DFT results

At the PBEsol ΔSCF on r2SCAN+rVV10 geometries level, an N atom (in C6H18N3Zr; bonded to 2 C and Zr; one of 2 alike) of the adsorbed product of the step O-H* + Zr(NMe2)4 → O-Zr(NMe2)3* + HNMe2 on hydroxylated m-HfO2(-111) with 2.3 terminal OH, 2.3 bridging OH and 2.3 H2O per nm² (adsorbed at a surface density of 0.76 × 10¹⁴ per cm²) (remark: not checked against measurements; the product may have lower forms) shows a N 1s core-level shift relative to N bonded to 2 C and Zr in gas-phase Zr(NMe2)4 of -0.33 eV.

At the PBEsol ΔSCF on r2SCAN+rVV10 geometries level, an N atom (in a molecule with no bond to the surface; bonded to 2 N; accepting an H bond from N) of intact adsorbed benzotriazole on NH2- and NH-covered beta-phase Si3N4(0001) (6.0 and 6.0 per nm², respectively) (adsorbed at a surface density of 0.67 × 10¹⁴ per cm²) (remark: not checked against measurements) shows a core-level N 1s binding-energy shift (relative to N bonded to 2 N in gaseous benzotriazole) of -1.71 eV.

According to r2SCAN ΔSCF on r2SCAN+rVV10 geometries, an N atom (in C8H26HfN4; bonded to 2 C and Hf; one of 2 alike) of reacted Hf(NMe2)4 (turned into C8H26HfN4 (with H2 from the slab, on O)) on amorphous Ta2O5 with 4.7 OH per nm² (coverage 0.79 per nm²) (remark: not checked against measurements; one small patch, and a learned potential made the glass; the surface is metastable, as it has a lower form; other products may be lower) has a N 1s binding energy minus that of N bonded to 2 C and one Hf in Hf(NMe2)4 gas of -0.23 eV, a nitrogen 1s chemical shift (initial-state part, relative to nitrogen bonded to 2 C and Hf in TDMAH vapour) of 0.79 eV and a N 1s binding-energy shift due to final-state effects, relative to nitrogen bonded to 2 C and Hf in gaseous tetrakis(dimethylamido)hafnium of -1.02 eV.

At the r2SCAN ΔSCF on r2SCAN+rVV10 geometries level, an N atom (bonded to 2 H, and to 2 W of the surface) of intact adsorbed NH2 on bare W(110) (coverage 0.88 per nm²) (remark: not checked against measurements; at best metastable, as a reacted form is lower) shows a work-function-corrected N 1s binding energy shift vs. N with 3 bonded H neighbours in NH3 vapour (Φ of the adsorbate-free surface added) of -2.42 eV, a nitrogen 1s chemical shift (initial-state part, relative to nitrogen bonded to 3 H in NH3 vapour, after adding the work function of the surface without adsorbates) of 1.92 eV and a final-state (FS) term of the N 1s CLS (ref. N bound to 3 H in NH3 gas, adsorbate-free surface WF added) of -4.34 eV.

According to RPBE ΔSCF on r2SCAN+rVV10 geometries, an N atom (bonded to 2 C and Zr, and to Mo of the surface; one of 3 alike) of intact adsorbed ZrCp(NMe2)3 on bare Mo(110) surface (adsorbed at a surface density of 0.89 × 10¹⁴ per cm²) (remark: not checked against measurements) has a core-level N 1s binding-energy shift (relative to N bonded to 2 C and Zr in gaseous ZrCp(NMe2)3, a mean over 3 such atoms, after adding the adsorbate-free surface's work function) of 0.52 eV.

According to PBEsol ΔSCF on HSE06 geometries, an N atom (bonded to 3 Ga at 1.85 Å; 0.0 Å from the defect's centre; 0.8 Å into the GaN from the interface) at an N dangling bond (backed by three Ga) (charge -1; 0.8 Å into the GaN from the interface) in a stack of SiO2-covered GaN(1-100) (remark: atoms' shifts narrowly missed their lab check; one small model of the interface) has a defect-induced shift in the N 1s binding energy of the same atom of -2.66 eV, a N 1s initial-state shift referenced to the same atom without the defect of -2.18 eV and a final-state term of ΔEB(N 1s) relative to the same atom in the defect-free model of -0.48 eV.

According to HSE06 ΔSCF on r2SCAN geometries, the N-S pair (N_P–S_P) in GaP (charge +1, atom: N with 4 Ga at 2.02 to 2.08 Å, part of the defect) (remark: such values missed their lab check; one k-point can split like atoms by about 0.3 eV) has a N 1s XPS chemical shift vs. N on the P site (q = 0) of 0.35 eV.

At the PBEsol ΔSCF on r2SCAN+rVV10 geometries level, an N atom (bonded to 2 C and Hf, and to Pt of the surface; one of 2 alike) of intact adsorbed Hf(NMe2)4 on bare Pt(111) surface (adsorbed at a surface density of 0.94 × 10¹⁴ per cm²) (remark: not checked against measurements) shows a N 1s CLS (reference: N bonded to 2 C and Hf in gaseous Hf(NMe2)4, adsorbate-free surface WF added) of 0.85 eV.

According to PBEsol ΔSCF on HSE06 geometries, an N atom (bonded to 3 Ga at 1.84 to 1.85 Å; 2.1 Å from the defect's centre; 6.2 Å into the GaN from the interface at the N face (000-1) of GaN) at a Ga vacancy (charge -3; 6.1 Å into the GaN from the interface at the Ga face (0001) of GaN) in a stack of Al2O3 on GaN(0001) (remark: atoms' shifts narrowly missed their lab check; one small model of the interface; the glass has partly ordered) has a defect-induced shift in the N 1s binding energy of the same atom of -2.39 eV, a N 1s initial-state shift referenced to the same atom without the defect of -2.43 eV and a final-state term of ΔEB(N 1s) relative to the same atom in the defect-free model of 0.04 eV.

At the r2SCAN ΔSCF on r2SCAN+rVV10 geometries level, an N atom (bonded to 3 C, and to Zr of the surface) of intact adsorbed NMe3 on bare monoclinic ZrO2(-111) (coverage 0.75 per nm²) (remark: not checked against measurements) shows a core-level N 1s binding-energy shift (relative to N bonded to 3 C in gaseous NMe3) of 0.60 eV, an initial-state part of the N 1s shift (relative to N bonded to 3 C in gaseous NMe3) of 2.20 eV and a final-state (screening) part of the N 1s shift (relative to N bonded to 3 C in gaseous NMe3) of -1.60 eV.

According to r2SCAN ΔSCF on r2SCAN+rVV10 geometries, an N atom (bonded to 2 C and Ta, and to Al of the surface) of intact adsorbed Ta(NMe2)5 on OH-terminated amorphous Al2O3 (7.2 OH nm⁻²) (adsorbed at a surface density of 0.45 × 10¹⁴ per cm²) (remark: not checked against measurements; one small patch, and a learned potential made the glass; the surface is metastable, as it has a lower form; partly dissociated, with a bond stretched by over 18%; at best metastable, as a reacted form is lower; a bond of the surface opens) has a core-level N 1s binding-energy shift relative to N bonded to 2 C and Ta in gaseous Ta(NMe2)5, a mean over 5 such atoms of 0.24 eV, an initial-state effect on the N 1s CLBE shift, referenced to N bonded to 2 C and Ta in Ta(NMe2)5 vapor, mean over 5 such atoms of 0.63 eV and a relaxation contribution to the N 1s BE shift relative to N bonded to 2 C and Ta in the free Ta(NMe2)5 molecule, a mean over 5 such atoms of -0.39 eV.

At the HSE06 ΔSCF level, an N atom (bonded to 2 Si at 1.63 to 1.65 Å with an angle of 117°; 2.7 Å from the defect's centre; 3.5 Å into the amorphous Si3N4 from the interface at the Ga face (0001) of GaN) at an N vacancy (charge -1; 5.1 Å into the amorphous Si3N4 from the interface at the Ga face (0001) of GaN) in a stack of Si3N4 on polar GaN surfaces (remark: atoms' shifts narrowly missed their lab check; one small model of the interface; includes a wider rearrangement of the stack; atoms move off their sites; a lower structure may be missing; includes this model's interface dipole) shows a shift in the nitrogen 1s core-electron binding energy from its mean inside the pristine GaN of -2.02 eV.

At the PBEsol ΔSCF on HSE06 geometries level, an N atom (bonded to 4 Ga at 1.86 to 2.01 Å; 3.2 Å from the defect's centre; 6.1 Å into the GaN from the interface at the N face (000-1) of GaN) at an N vacancy (charge +3; 6.2 Å into the GaN from the interface at the N face (000-1) of GaN) in a stack of fully strained Al0.25Ga0.75N on (0001) GaN (remark: atoms' shifts narrowly missed their lab check; one small model of the interface; the alloy is an ordered stand-in) shows a shift in the nitrogen 1s core-electron binding energy from its mean inside the pristine GaN of 1.14 eV, an initial-state component of the N 1s binding-energy shift, referenced to the average peak position inside the pristine GaN of 1.27 eV and a screening part of ΔBE(N 1s) vs. avg. BE inside defect-free GaN of -0.13 eV.

At the HSE06 ΔSCF on r2SCAN+rVV10 geometries level, an N atom (in C9H24HfN3; bonded to 2 C and Hf) of reacted Hf(NEtMe)4 (split into C9H24HfN3 (on Al and N) and C3H8N (on Al)) on bare AlN(10-10) (coverage 0.59 per nm²) (remark: not checked against measurements; other products may be lower) shows a nitrogen 1s core-level shift (CLS) from the N site with 2 C and one Hf as nearest neighbours in an isolated Hf(NEtMe)4 molecule of 0.07 eV.

At the RPBE ΔSCF on r2SCAN+rVV10 geometries level, an N atom (in C4H13N2Si; bonded to 2 C and Si, and to Ti of the surface) of the adsorbed product of the step SiH(NMe2)3 → SiH(NMe2)2* + NMe2* on clean (100) surface of TiN (adsorbed at a surface density of 0.86 × 10¹⁴ per cm²) (remark: not checked against measurements; the program warned about the relaxation's electronic state; the product may have lower forms; the hole is probably overscreened in this small cell) shows a N 1s CLS (ref.: N bonded to 2 C and Si in SiH(NMe2)3 gas, WF of adsorbate-free surface added) of -1.81 eV.

At the r2SCAN ΔSCF on r2SCAN+rVV10 geometries level, an N atom (in C5H15N2Sn; bonded to 2 C and Sn) of the adsorbed product of the step O-H* + SnMe(NMe2)3 → O-SnMe(NMe2)2* + HNMe2 on hydroxyl-terminated wurtzite ZnO(0001) with bridging OH at a surface density of 5.6 nm⁻² (adsorbed at a surface density of 0.92 × 10¹⁴ per cm²) (remark: not checked against measurements; the slab has an unscreened polarization field; the product may have lower forms) shows a core-level N 1s binding-energy shift (relative to N bonded to 2 C and Sn in gaseous SnMe(NMe2)3) of -2.34 eV, an initial-state part of the N 1s shift (relative to N bonded to 2 C and Sn in gaseous SnMe(NMe2)3) of -1.43 eV and a final-state (screening) part of the N 1s shift (relative to N bonded to 2 C and Sn in gaseous SnMe(NMe2)3) of -0.91 eV.

According to RPBE ΔSCF on r2SCAN+rVV10 geometries, an N atom (in N2; bonded to N) of reacted N2O (split into N2 (on Cu) and O (on Cu)) on bare Cu(100) surface (adsorbed at a surface density of 0.99 × 10¹⁴ per cm²) (remark: not checked against measurements; other products may be lower) has a core-level N 1s binding-energy shift (relative to N bonded to N and O in gaseous N2O, after adding the adsorbate-free surface's work function) of -8.33 eV.

According to r2SCAN ΔSCF on r2SCAN+rVV10 geometries, an N atom (in C2H8NSi; bonded to H, C and Si; accepting an H bond from O) of the adsorbed product of the step O-SiH2(NEt2)* → O-SiH2(NHEt)* + CH2=CH2 (earlier: SiH2(NEt2)2 binds at O-H and loses NEt2 as HNEt2) on OH-terminated amorphous SiO2 (4.1 OH nm⁻²) (adsorbed at a surface density of 0.69 × 10¹⁴ per cm²) (remark: not checked against measurements; one small patch, and a learned potential made the glass; the surface is metastable, as it has a lower form; the product may have lower forms) has a N 1s ΔEB vs. gas-phase BDEAS N bonded to 2 C and Si of 0.96 eV, an initial-state part of the N 1s shift (relative to N bonded to 2 C and Si in gaseous SiH2(NEt2)2) of 1.30 eV and a final-state (screening) part of the N 1s shift (relative to N bonded to 2 C and Si in gaseous SiH2(NEt2)2) of -0.34 eV.

According to HSE06 ΔSCF on r2SCAN+rVV10 geometries, an N atom (in C8H23HfN4; bonded to 2 C and Hf; N-C 1.45 Å, N-Hf 2.03 Å) of reacted Hf(NMe2)4 (split into C8H23HfN4 (on C) and H (on C)) on clean diamond(100)-(2×1) surface with symmetric dimers (adsorbed at a surface density of 0.99 × 10¹⁴ per cm²) (remark: not checked against measurements; other products may be lower) has a N 1s binding energy minus that of N bonded to 2 C and one Hf in Hf(NMe2)4 gas of 0.31 eV.

At the HSE06 ΔSCF on r2SCAN geometries level, the Cd-Be pair (Cd_Ga–Be_i) in GaN (charge +1, atom: N with 1 Be at 1.60 Å, 3 Ga at 1.98 Å and 1 Cd at 2.30 Å, 1.6 Å from the defect) (remark: such values missed their lab check) shows a N 1s core-level shift relative to the perfect crystal of 0.64 eV.

According to RPBE ΔSCF on r2SCAN+rVV10 geometries, an N atom (in H3N2; bonded to H and N, and to 2 Ta of the surface) of the adsorbed product of the step N2H4 → NHNH2* + H* (N2H4 dissociates at a bond to H) on bare Ta(110) surface (adsorbed at a surface density of 0.81 × 10¹⁴ per cm²) (remark: not checked against measurements; the product may have lower forms) has an EB(N 1s) + Φ(adsorbate-free surface) − EB(N 1s, N bonded to 2 H and N in N2H4 gas) of -2.04 eV.

According to r2SCAN ΔSCF on r2SCAN+rVV10 geometries, an N atom (bonded to 2 C and Zr; one of 2 alike) of intact adsorbed ZrCp(NMe2)3 on F-terminated Si(100)-(2×1) (one F per dimer atom) (adsorbed at a surface density of 0.85 × 10¹⁴ per cm²) (remark: not checked against measurements; at best metastable, as a reacted form is lower) has a N 1s core-level binding-energy shift relative to N bonded to 2 C and Zr in gaseous ZrCp(NMe2)3, averaged over 3 such atoms of 0.65 eV, an initial-state part of the N 1s shift (relative to N bonded to 2 C and Zr in gaseous ZrCp(NMe2)3, a mean over 3 such atoms) of 1.69 eV and a final-state (screening) part of the N 1s shift (relative to N bonded to 2 C and Zr in gaseous ZrCp(NMe2)3, a mean over 3 such atoms) of -1.04 eV.

According to PBEsol ΔSCF on r2SCAN+rVV10 geometries, an N atom (bonded to 2 C and Hf; one of 3 alike) of intact adsorbed Hf(NMe2)4 on Si0.5Ge0.5(100)(2×1) surface with one chlorine atom bonded to each end of every dimer (adsorbed at a surface density of 0.82 × 10¹⁴ per cm²) (remark: not checked against measurements; one random arrangement of the alloy; at best metastable, as a reacted form is lower) has a N 1s binding energy minus that of N bonded to 2 C and one Hf in Hf(NMe2)4 gas of 0.16 eV.

At the PBEsol ΔSCF on r2SCAN+rVV10 geometries level, an N atom (bonded to 3 Si, and to Ti of the surface) of intact adsorbed trisilylamine on TiO2(001) (anatase, hydroxylated, terminal OH at 4.7 nm⁻²) (adsorbed at a surface density of 0.78 × 10¹⁴ per cm²) (remark: not checked against measurements; the real surface's full reconstruction is left out) shows a N 1s XPS peak shift in binding energy, referenced to N with 3 bonded Si neighbours in SiH3(NSi2H6) vapour of -0.82 eV.

At the HSE06 ΔSCF on r2SCAN geometries level, the Al-B pair (Al_B–B_N) in h-BN (at the measured lattice, charge +2, atom: N with 4 B at 1.54 to 1.63 Å, 1.6 Å from the defect) (remark: such values missed their lab check) shows a N 1s core-level shift relative to the perfect crystal of 3.19 eV.

At the r2SCAN ΔSCF on r2SCAN+rVV10 geometries level, an N atom (in C6H17HfN2O; bonded to 2 C and Hf, and to Ga of the surface) of the adsorbed product of the step O-Hf(NEtMe)3* + H2O → O-Hf(NEtMe)2(OH)* + HNEtMe (earlier: Hf(NEtMe)4 binds at O-H and loses NEtMe as HNEtMe) on amorphous InGaZnO4 with 6.9 OH per nm² (coverage 0.86 per nm²) (remark: not checked against measurements; one small patch, and a learned potential made the glass; the surface is metastable, as it has a lower form; the product may have lower forms) shows a nitrogen 1s core-level shift (CLS) from the N site with 2 C and one Hf as nearest neighbours in an isolated Hf(NEtMe)4 molecule of 0.14 eV, a N 1s binding energy shift excluding final-state screening, with respect to N bonded to 2 C and Hf in gas-phase TEMAHf of 0.96 eV and a final-state contribution to the N 1s core-level shift relative to N bonded to 2 C and Hf in gas-phase Hf(NEtMe)4 of -0.82 eV.